orthorhombic AuIn₃ (space group No. 25); HSE12s; density of states within about 0.2 eV of the Fermi level 0.385 states/eV per atom; mean Fermi velocity 13.64 10⁵ m/s
tetragonal BaFe₂Si₂N (space group No. 139); r²SCAN+rVV10; net moment 0.57 μB/atom
hexagonal delafossite ScCuO₂, +2.25% shear strain between [0001] and [11-20]; PBEsol; lowest optical phonon at the zone centre (negative if imaginary) 49.03 cm⁻¹
rhombohedral KZn₂BO₃Br₂ (space group No. 155); HSE06; energy of formation -1.91 eV/atom